Crystal & Space group & System & Theory & Remark & Result \\
\hline
TiHfSi2 & Pmmm & - & GGA-PBEsol & - & electronic DOS in a window of about ±0.2 eV centered on the Fermi energy 0.492 states/eV per atom; average electron speed at the Fermi level 4.513 10⁵ m/s \\
LaYSc2O6 & P-3m1 & - & HSE & - & theoretical direct gap E$_{g}$,dir 4.899 eV \\
tetragonal bismuth oxytelluride (Bi$_{2}$O$_{2}$Te) & I4/mmm & - & GGA-PBE & - & E$_{f}$ -0.9 eV per atom \\
Cu3Au-type Pt$_{3}$Ge & - & - & GGA-PBEsol & - & electronic DOS in a window of about ±0.2 eV centered on the Fermi energy 0.385 states/eV per atom; average electron speed at the Fermi level 3.235 10⁵ m/s; shear modulus (VRH average) 56.01 GPa; VRH-averaged elastic modulus E 155.9 GPa; c$_{11}$ 299.8 GPa; c$_{12}$ 210.3 GPa \\
CdZnSSe & Pmm2 & +1% biaxial strain in the (010) plane & Stillinger-Weber (force field) & - & mean atomic volume 24 Å^3/atom \\
Al2PdAu & Fm-3m & on the lattice of Li2PdAu & PET-OMat-S (machine-learned potential) & - & K$_{0}$ 216 GPa \\
monoclinic YInAl$_{2}$N$_{4}$ & C2/m & - & PET-OMAD-S (machine-learned potential) & - & shear modulus (VRH average) 116.5 GPa; VRH-averaged elastic modulus E 291.4 GPa; polycrystalline Poisson's ratio ν (Hill average) 0.250; longitudinal wave speed c$_{L}$ in a polycrystal 7.619 km/s; transverse sound velocity v$_{t}$ of the polycrystalline aggregate 4.397 km/s; elastic Debye temperature θ$_{D}$ 657.5 K \\
delta-molybdenum mononitride & P6$_{3}$mc & +3.6% uniaxial deformation along [0001] & GGA-PBEsol & - & average Poisson strain -0.985 % \\
trigonal ordered Sn$_{0.2}$Si$_{0.8}$C & P3m1 & - & GGA-PBEsol & - & E$_{f}$ 0.0 eV per atom \\
trigonal ordered ZnS$_{0.5}$Se$_{0.5}$ & P3m1 & +2.4% (0001) biaxial strain, out-of-plane dimension fixed & GGA-PBEsol & doubtful & static dielectric constant 10 \\
TaWCN & P3m1 & - & GGA-PBEsol & - & crystallographic density D$_{x}$ 15.44 g/cm^3; mean nearest-neighbour distance 2.186 Å; cell parameter a 2.913 Å; c-axis lattice parameter 5.718 Å; ⟨d⟩ from the W site to its 6 NNs 2.169 Å \\
cubic indium monotelluride (InTe) & Fm$\bar{3}$m & -3% uniaxial deformation along [001] & PBE+D3(BJ) & doubtful & strain energy per atom 9.029 meV/atom \\
molybdenum ditelluride (MoTe$_{2}$) & - & two-dimensional (2D) nanosheet, in-plane strain: -0.5%, biaxial & DFT-LDA & - & orientationally averaged effective hole mass (harmonic average) 0.694 m0; strain energy per atom 0.655 meV/atom; mean normal membrane stress (tension positive) -0.597 N/m \\
ScGaAl2N4 & P3m1 & +1.5% biaxial strain in the (0001) plane & PET-MAD-S 1.6 (machine-learned potential) & - & mean atomic volume 12 Å^3/atom \\
rhombohedral GdYP$_{2}$ & R$\bar{3}$m & - & PET-OMat-S (machine-learned potential) & - & c$_{44}$ 65.51 GPa; polycrystalline Poisson's ratio ν (Hill average) 0.234; longitudinal wave speed c$_{L}$ in a polycrystal 5.176 km/s; transverse sound velocity v$_{t}$ of the polycrystalline aggregate 3.049 km/s; elastic Debye temperature θ$_{D}$ 352.6 K \\
tetragonal FeCoPt$_{3}$Ni$_{3}$ & P$\bar{4}$m2 & - & SevenNet-l3i5 (machine-learned potential) & - & shear modulus (VRH average) 85.34 GPa; VRH-averaged elastic modulus E 231.1 GPa; c$_{11}$ 355.2 GPa; c$_{12}$ 227.3 GPa; c$_{13}$ 230.6 GPa; c$_{33}$ 300.2 GPa \\